First-principles data

Q: What does MS2 give for β-AlPt?
A: The volume is 14.3 Å³/atom.